First-principles data

Task: estimate the DFT (PBEsol) result for SnSi7Ge8 (space group P-4m2) (at 4 GPa).
Answer: average volume per atom 21.0 Å³ per atom